Calculated properties

* aminated monoclinic HfO2(001), with 3.8 bridging NH2 and 3.8 bridging OH per nm², surface Hf atom (bonded to 6 O, and to O of the adsorbate; 1.6 Å below the adsorbate-free surface's top heavy atom) beside reacted H2O (split into OH (on Hf) and H (on N)), coverage 0.95 per nm²: HSE06 ΔSCF on r2SCAN+rVV10 geometries (remark: its lab check passed, but had no case like this; the surface is metastable, as it has a lower form; its calibration, in a metal, may not carry over; other products may be lower; less sure for a transition metal in a compound) Hf 4f7/2 core ionization energy (relative to the vacuum level of the surface with no adsorbate, calibrated using one experimental peak) 20.91 eV
* diamond-cubic Ge in Fd-3m, vacancy–hydrogen complex (v_Ge–H_i), at the measured lattice, charge -2, spin 1/2, about Cs symmetry, nucleus: Ge with 3 Ge at 2.47 to 2.54 Å and 1 H at 2.64 Å, with the most spin, mean of 2 alike: r2SCAN on HSE06 geometries (remark: probably depends on the cell's size; sensitive to the k-mesh) spin density integrated over the atom's Voronoi cell 0.144 electrons
* NaCl-type Zn0.67Mg0.33O with Zr on 4.17% of cation sites, compensated by 4.17% cation-site vacancies, relaxed lattice parameters and positions (zero stress), one Zn28Mg16Zr2O48 SQS, no configurational averaging: HSE06 on r2SCAN+rVV10 geometries (remark: the same calculation in r2SCAN+rVV10 missed its lab check) relative energy (wurtzite phase = 0) 55.5 meV per formula unit
* the product complex of the gas-phase protolysis HfH2Cl2 + H2 → HfH3Cl + HCl, singlet: ωB97M-V//ωB97X-D3(BJ) (remark: not checked against measurements) H(298 K) − ΣH(free reactants, 298 K) 176.3 kJ mol⁻¹
* reaction SiH3N(CH3)2* → SiH2N(CH3)2* + H* on Si-terminated MnP-type RhSi(011) (axes b < a < c) precovered with 3.8 PF3 per nm², 1.58 nm² of surface per periodic cell: RPBE//rev-vdW-DF2 (remark: the layer rearranges into a higher form than its reference, and a lower one may exist; an adsorbed state may be short-lived; it may split as it lands; the reactant is unbound in this method, so this means little) Ea from the adsorbed reactant 0.04 eV
* reaction TiI4* + Al* → TiI3* + AlI* on Al-terminated γ-TiAl(110) precovered with 17.5 Al per nm², 1.37 nm² of surface per periodic cell: r2SCAN+rVV10//rev-vdW-DF2 (remark: the same calculation in rev-vdW-DF2 missed its lab check on clean surfaces' barriers; the energy of spin polarization is rev-vdW-DF2's; an adsorbed state may be short-lived; it may split as it lands; the slab's lower magnetic state isn't used) activation energy relative to the separately adsorbed reactants 0.22 eV
* ordered ZnSe0.25S0.75 in P-43m, germanium-on-sulfur substitution (Ge_S), chemically ordered alloy, elemental reservoirs (Δμi = 0 for all species): rev-vdW-DF2 with HSE06 band edges (remark: not checked against measurements) midgap formation energy 3.97 eV, energetically most favorable charge state, Fermi level halfway between VBM and CBM 0.00 e
* SiH3SiHSiH3 adsorbed on Si-terminated C54-TiSi2(111) precovered with 3.9 (Cp) per nm², 1.82 nm² of surface per periodic cell: rev-vdW-DF2 (remark: the layer rearranges into a higher form than its reference, and a lower one may exist; the layer has a lower arrangement that the search missed) Bader net charge Q_ads -0.75 e, work function change upon adsorption, ΔΦ -0.04 eV, highest-frequency harmonic mode of the adsorbate 2217 cm-1
* Ni3Si (nickel silicide) in Pm-3m, niobium-on-nickel substitution (Nb_Ni), rich limits from the elemental reference phases or the onset of spontaneous vacancy formation, neglecting secondary compound phases: PBEsol on r2SCAN geometries (remark: not checked against measurements) heat of solution of bulk niobium at the Ni-rich limit 1.28 eV, heat of solution of bulk niobium at the Si-rich limit 0.58 eV
* HfB2 (hafnium boride) in P6/mmm, silver-on-boron substitution (Ag_B): DFT-r2SCAN Ag Bader charge -1.15 e, magnetic moment on the Ag atom 0 Bohr magnetons, relaxation volume 16.9 Å³, shortest silver-boron distance 2.05 Å, shortest silver-hafnium distance 2.62 Å
* Al3Ti in I4/mmm, randomly placed Cl atoms on Al sites, D022 structure, 6.2 per 100 lattice sites, or 8% of the Al sites, atoms at rest, averaged over directions: r2SCAN + Kubo-Greenwood on PBEsol geometries ρ_res 166 μΩ·cm, residual resistivity per unit defect concentration 27 μΩ cm per % of sites
* (101) surface of α-cristobalite SiO2 with 4.9 Q³ silanols/nm², band of the antisymmetric C-H stretch of CH3 bonded to O (4 modes per cell) at the reacting site after the step O-Hf(OMe)3* + H2S → O-Hf(OMe)2(SH)* + MeOH (earlier: Hf(OMe)4 monomer binds at O-H and loses OMe as MeOH), cell covering 1.6 square nanometres: DFT-PBEsol (remark: such values missed their lab check in r2SCAN+rVV10; the product may have lower forms) intensity-weighted ⟨ν̃_harm⟩ 2990 cm-1
* short-circuited Ru(0001)/HfO2(111)/Ru(0001) capacitor with a polar Pca2_1 film, 6 cation planes thick, hcp Ru strained to fit the film, abrupt single-domain model, polarization counted from cubic fluorite, with 1/2 F added for each outermost cation at its top interface, polarized away from the top interface: TASK on r2SCAN+rVV10 geometries (remark: not checked against measurements) top-interface n-type SBH change from its stoichiometric value 0.50 eV
* interstitial O in the near-interface region of the Al2O3/Ga-terminated GaAs(001) system, 8.1 Å into the GaAs from interface 2, the lower cation-terminated (001) face of GaAs against Al2O3, bonded to 1 As + 1 Ga at charge 0, bonded to 4 Ga at charge -2: TASK (remark: one site in one model; a metastable level in HSE06; the same calculation in HSE06 missed its lab check) (-1/-2) charge transition level above the VBM of GaAs 0.15 eV
* reaction chd* → cyclo[CH2CHCHCHCHCH]* + H* on Rh(111) precovered with 1.9 (EtCp) per nm², 1.57 nm² cell, chd: 1,3-cyclohexadiene: rev-vdW-DF2 C-H separation at the saddle point for the dissociating bond 1.33 Å, absolute value of the transition-state imaginary frequency, frozen slab 314 cm-1, transition-state net Bader charge of the adsorbate -0.20 e, ZPVE correction to the forward barrier height -0.12 eV
* zinc blende AlN co-doped with 25% Zn and 8.33% Mo on the cation sites, relaxed lattice parameters and positions (zero stress), one Al32Zn12Mo4N48 SQS, no configurational averaging: r2SCAN+rVV10 (remark: not checked against measurements) unit-cell parameter a 4.449 Å
* β-Si3N4(0001) covered with NH2 (6.0 nm⁻²) and NH (6.0 nm⁻²), band of the N-H stretch of hydrogen-bonded NH2 bonded to Hf and Si (the higher in wavenumber of 2 such; one mode per cell) at the reacting site after the step N-HfCl(NH2)2* + NH3 → N-Hf(NH2)3* + HCl (earlier: HfCl4 binds at N-H and loses Cl as HCl, then NH3 replaces the grafted group's Cl with NH2, releasing HCl (twice)), cell covering 1.5 square nanometres: r2SCAN+rVV10 (remark: such values missed their lab check in r2SCAN+rVV10; the product may have lower forms) band position (harmonic approximation) 3374 cm-1, ω_harm (D in place of H) 2448 cm-1
* hexagonal La2O3 in P-3m1, silicon–strontium complex (Si_La–Sr_La), most stable geometry for each charge state: DD-r2SCAN (remark: not checked against measurements) relaxation volume of the defect with charge 0 -3.4 Å³, biaxial strain coefficient of the formation energy, (001) plane, tensile strain positive, charge state q = 0 266 meV/%, strain derivative of the defect formation energy for uniaxial stress along [100] (tensile strain positive), charge state 0, minimum over defect orientations 45 meV/%, highest slope of formation energy vs. tensile strain among defect orientations, uniaxial stress along [100], charge 0 54 meV/%
* [Cu(C2H8N2)3]2+ in water, octahedral, doublet, ligand bound by 6 amine N; ligand, in any protonation state: ethylenediamine: B3LYP-D4/C-PCM with no outer waters N-H bond distance (most positive H) 1.022 Å, E_ZPE 901.7 kJ mol⁻¹, CN_Cu 6
* wurtzite GaN in P63mc, B on Ga's site next to a vacancy of N, net spin 1 μB at charge +2 and 0 μB at charge +1, in a metastable form at charge +1: DD-r2SCAN (remark: one charge is never the lowest (negative U); such values missed their lab check) photoluminescence linewidth at 0 K for recombination of a conduction-band electron with the defect in charge state +2 0.42 eV
* IrAl intermetallic in Pm-3m, randomly placed Si atoms on Al sites, Al-site fraction 24%, overall site fraction 11.8/100, no phonons, direction-averaged: PBEsol + Kubo-Greenwood (remark: over 15% unsure, as the sampled cells differ; the extrapolation to zero broadening is over 20% unsure; may be somewhat high, as the method gives the perfect crystal a resistivity too; a cell changed shape, which a film might not allow) ρ_res 8.1 μΩ·cm, residual resistivity per unit defect concentration 0.69 μΩ cm per % of sites
* third transition state in the aqueous cleavage of the Si-H bond of Si-H at a corner of a ten-atom cage cut from silicon and capped with H, as on a (111) face (a cluster model of silicon) by water (helped by NH3), 3 further explicit waters, etchant at 1 mol/L, associative path; at this point: H transfer: B3LYP-D4/C-PCM interatomic distance r(Si-H) for the bond to the departing group 3.357 Å, abs(ν_imag) 1187 cm-1
* Si0.5Ge0.5(100)-(2×1), with one Cl on each dimer atom, one impact of a neutral 50 eV Ar atom, incident at 75° from the normal, on a line that passes 1.85 Å from Cl 1.9 Å above the top and 1.08 Å from Cl 2.0 Å above the top, slab at 0 K, depths below the host's highest atom, negative above it: r2SCAN molecular dynamics (remark: one trajectory, not a mean) kinetic energy of the projectile at t = 25.9 fs 50.12 eV, kinetic energy of the projectile at t = 30.1 fs 50.00 eV, kinetic energy of the projectile at t = 68.2 fs 46.46 eV, kinetic energy of the projectile at t = 84.8 fs 40.54 eV, kinetic energy of the projectile at t = 104 fs 43.12 eV, kinetic energy of the projectile at t = 140.4 fs 42.71 eV
* layered hexagonal phase of AlN containing gallium at 16.7% and lanthanum at 16.7% of the cation sites, constrained to stay flat, relaxed lattice parameters and positions (zero stress), one Al32Ga8La8N48 SQS, no configurational averaging: r2SCAN+rVV10 V per cation 23.44 Å³, ratio of lattice constants c/a 1.317
* isolated Sb adatom at the B-type step (triangular microfacet) on Ir(111): transition-state theory on RPBE with r2SCAN+rVV10's prefactor (remark: the same calculation in r2SCAN+rVV10 missed its lab check on barriers) terrace diffusion hop rate per path at 25 °C 1.9e+07 s⁻¹, terrace diffusion hop rate per path at 100 °C 2e+08 s⁻¹, terrace diffusion hop rate per path at 250 °C 2.9e+09 s⁻¹, terrace diffusion hop rate per path at 400 °C 1.3e+10 s⁻¹
* the reaction SiHCl3* → SiHCl2* + Cl* on Si-terminated tetragonal MoSi2(112) precovered with 8.1 Cl per nm², 1.24 nm² cell: harmonic transition-state theory on optB88-vdW//rev-vdW-DF2 (remark: the same calculation in rev-vdW-DF2 missed its lab check on clean surfaces' barriers; the layer has a lower arrangement that the search missed; the surface itself rearranges; the layer rearranges into a higher form than its reference, and a lower one may exist; may include a further rebuilding of the surface) log₁₀ of the reaction probability per gas-surface collision at 300 °C, without blocking by the layer -24.1
* Si(001)(2×1)-H, band of the bend of SiH bonded to two Si and Sn (the lower in wavenumber of 2 such; one mode per cell) at the reacting site before the step H* + H* → H2(g) (at neighbouring atoms of two dimers in one row (Si-H and Sn-H)), cell covering 2.4 square nanometres: DFT-PBEsol (remark: not checked against measurements; rough, from few k-points) per-cell infrared absorption intensity summed over x and y in the surface plane 150 km/mol
* monoclinic HfO2(010) slab contacted on both sides by TiN(001), with a surplus of 3.7 O atoms nm⁻², N atom (bonded to 5 Ti at 2.04 to 2.11 Å; 2.2 Å from the defect's centre; 4.2 Å into the electrode from the electrode's other outer plane) at a Ti vacancy (4.2 Å into the electrode from the electrode's outer plane) in a stack: r2SCAN ΔSCF (remark: atoms' shifts narrowly missed their lab check; one small model of the interface) N 1s BE (vs. EF, calibrated to one measured line) 396.59 eV, EB(N 1s) − mean EB(N 1s, defect-free electrode interior) -0.57 eV
* a-InGaZnO (In:Ga:Zn = 3:2:1), Zn atom (bonded to 4 O; 2.94 Å from the defect) at an O vacancy (charge +2; the missing O was bonded to 2 In, 1 Ga and 1 Zn; nearest metals In at 2.4 Å, In at 2.5 Å, Ga at 2.6 Å, Zn at 2.9 Å and Zn at 3.0 Å): LAK on r2SCAN geometries (remark: such values missed their lab check; a learned potential made the glass) ⁶⁷Zn NQCC (C_Q) 28.0 MHz
* gaseous Mo(NtBu)(NMe2), name: (tert-butylimido)(dimethylamido)molybdenum: G0W0@ωB97X-D3(BJ)//ωB97X-D3(BJ) (remark: not checked against measurements) ionization energy of occupied level 19, counted from the highest, degenerate levels grouped 15.3 eV, ionization energy of occupied level 20, counted from the highest, degenerate levels grouped 15.4 eV, ionization energy of occupied level 21, counted from the highest, degenerate levels grouped 15.8 eV, ionization energy of occupied level 22, counted from the highest, degenerate levels grouped 17.4 eV, ionization energy of occupied level 23, counted from the highest, degenerate levels grouped 19.9 eV, ionization energy of occupied level 24, counted from the highest, degenerate levels grouped 22.1 eV
* a shorted capacitor of polar (Pca21) Hf0.5Zr0.5O2 (001) between Ti-ended TiN(111) electrodes, 8 cation planes thick, ordered alloy, rock-salt TiN strained to fit the film, single domain, polarization counted from cubic fluorite, with Sn in place of all the outermost cations at its top interface, polarized away from the top interface: LDA on r2SCAN+rVV10 geometries (remark: not checked against measurements; an interface reacted; the film became distorted at an interface) electric field in the film perpendicular to the interfaces (positive in the polarisation direction) -10.6 MV/cm
* H_i in a-In-W-O (In:W = 14:1), realization no. 4 of the 156-atom cell: DFT-HSE06 (remark: a learned potential made the glass; not checked against measurements; the RPA puts such levels lower in energy; the trap may ionise in a larger cell) energy separation EC − ET for the +1/-1 transition between the lowest-energy sites of the two charge states -0.69 eV